Computed values

[r2SCAN] VGeSb (P4/nmm): permittivity at 633 nm (ε1) = 25, permittivity at 633 nm (ε2) = 24
[r2SCAN] RuRh2Pt (I-4m2): permittivity at 633 nm (ε1) = -29, permittivity at 633 nm (ε2) = 34
[r2SCAN] Mg3Sc (Fm-3m): permittivity at 633 nm (ε1) = -11, permittivity at 633 nm (ε2) = 18
[r2SCAN] Ni3Y2Si (P63/mmc): permittivity at 633 nm (ε1) = 2.1, permittivity at 633 nm (ε2) = 21
[r2SCAN] ScCuAu4Al2 (R-3m): permittivity at 633 nm (ε1) = -8.2, permittivity at 633 nm (ε2) = 11
[r2SCAN] AlGa3Ca3 (C2/m): permittivity at 633 nm (ε1) = -1.1, permittivity at 633 nm (ε2) = 18
[r2SCAN] Rh3MgC (Pm-3m): permittivity at 633 nm (ε1) = 3.9, permittivity at 633 nm (ε2) = 32
[r2SCAN] Cu2RuTi3 (P4/mmm): permittivity at 633 nm (ε1) = 2.5, permittivity at 633 nm (ε2) = 18
[r2SCAN] Pd3Sc2Si4 (Cmce): permittivity at 633 nm (ε1) = 0.29, permittivity at 633 nm (ε2) = 19
[r2SCAN] AlGa6In2 (Cmmm): permittivity at 633 nm (ε1) = -41, permittivity at 633 nm (ε2) = 30
[r2SCAN] Ag6Sr2Ba (P6/mmm): permittivity at 633 nm (ε1) = -8.9, permittivity at 633 nm (ε2) = 13
[r2SCAN] Sc4PtCu3 (P4/mmm): permittivity at 633 nm (ε1) = -3.8, permittivity at 633 nm (ε2) = 7.4
[r2SCAN] ZnRuNi2N (P4/mmm): permittivity at 633 nm (ε1) = 0.72, permittivity at 633 nm (ε2) = 17
[r2SCAN] Mg2NiAs2 (P63/mmc): permittivity at 633 nm (ε1) = -2.6, permittivity at 633 nm (ε2) = 8.7
[r2SCAN] AlCa2Ge2 (C2/m): permittivity at 633 nm (ε1) = 13, permittivity at 633 nm (ε2) = 18
[r2SCAN] Ti2Co2Au (P4/mbm): permittivity at 633 nm (ε1) = 6.4, permittivity at 633 nm (ε2) = 25
[r2SCAN] Zr3Mg (P4/mmm): permittivity at 633 nm (ε1) = -6.3, permittivity at 633 nm (ε2) = 22
[r2SCAN] SnZr4SbN2 (P-6m2): permittivity at 633 nm (ε1) = 0.81, permittivity at 633 nm (ε2) = 20
[r2SCAN] Cu4BaAs2 (R-3m): permittivity at 633 nm (ε1) = 9.0, permittivity at 633 nm (ε2) = 18
[r2SCAN] Au5PdSr6 (Cmmm): permittivity at 633 nm (ε1) = -1.8, permittivity at 633 nm (ε2) = 9.6
[r2SCAN] Zn4MgSc3 (I4/mmm): permittivity at 633 nm (ε1) = 2.8, permittivity at 633 nm (ε2) = 15
[r2SCAN] ScMgSn4 (I4/mcm): permittivity at 633 nm (ε1) = -5.9, permittivity at 633 nm (ε2) = 21
[r2SCAN] SnAu2Ge (R-3m): permittivity at 633 nm (ε1) = -25, permittivity at 633 nm (ε2) = 21
[r2SCAN] Pt4MgBa2Sb3 (P-4m2): permittivity at 633 nm (ε1) = 0.65, permittivity at 633 nm (ε2) = 14
[r2SCAN] BaLa2Mg3 (P4/mmm): permittivity at 633 nm (ε1) = -4.8, permittivity at 633 nm (ε2) = 14
[r2SCAN] Ba8IrPdPt2 (Cmmm): permittivity at 633 nm (ε1) = -2.8, permittivity at 633 nm (ε2) = 8.8
[r2SCAN] GaCu5Ge (Cmcm): permittivity at 633 nm (ε1) = -8.9, permittivity at 633 nm (ε2) = 13
[r2SCAN] IrCuZn (C2/m): permittivity at 633 nm (ε1) = 0.29, permittivity at 633 nm (ε2) = 21
[r2SCAN] Au2AgCuMg2Sc2 (P-4m2): permittivity at 633 nm (ε1) = -5.4, permittivity at 633 nm (ε2) = 6.6
[r2SCAN] Sn4In5Sr2 (C2/m): permittivity at 633 nm (ε1) = -9.5, permittivity at 633 nm (ε2) = 26
[r2SCAN+U] ReFeBa2O6 (I4/mmm): permittivity at 633 nm (ε1) = 4.0, permittivity at 633 nm (ε2) = 0.28
[r2SCAN] Al2Au4Mg3 (C2/m): permittivity at 633 nm (ε1) = -13, permittivity at 633 nm (ε2) = 14